Computed values

Within BEEF-vdW, monoclinic TiPtSn2S8 (space group P2/m) (remark: doubtful: it includes the strain energy of another functional's geometry) is found to have a formation energy from the elements of -0.59 eV per atom.

La4SnPTe2 (space group P2/m) was studied in r2SCAN, where its volumetric mass density equals 5.998 g cm⁻³, its average nearest-neighbor distance ⟨dNN⟩ equals 3.147 Å, its lattice parameter along the a axis equals 7.837 Å, its unit-cell edge length b equals 4.521 Å, its length of lattice vector c equals 7.948 Å and its β (conventional cell) equals 109.2 degrees.

Within N12, dimorphite (As4S3) (1 GPa) is found to have a computed VBM–CBM gap of 1.82 eV.

rhombohedral MgLa2CoO6 (space group R-3) (uniaxially strained by -0.8% along [0001]) was studied in PBEsol+SOC, where its density of electronic states g(E) within roughly 0.2 eV on either side of the Fermi level equals 0.556 states/eV per atom, its maximum local spin moment equals 0.743 Bohr magnetons and its maximum absolute m_orb over all atomic sites equals 0.070 Bohr magnetons.

Within SG4, orthorhombic BaSr3Ti4O12 (space group Amm2) (with the lattice vectors of BaSr3Zr4O12) (remark: doubtful) is found to have a direction-averaged hole mass mh (harmonic mean) of 1.344 m_e.

Within r2SCAN+SOC, hexagonal ReO3 (space group P6/mmm) is found to have a density of electronic states g(E) within roughly 0.2 eV on either side of the Fermi level of 0.193 states/eV per atom and an average Fermi velocity of 7.326 10⁵ m/s.

Zr2Ti3Ge4 (space group P21/c) was studied in r2SCAN, where its atomic volume equals 17.1 A^3/atom.

orthorhombic Cs2Zn2SbP (space group Pmma) was studied in HSE06 (remark: doubtful: it includes the strain energy of another functional's geometry), where its energy measured from that of the P-6m2 ordering with an unlike-pair fraction of 0% equals -36.40 meV per atom.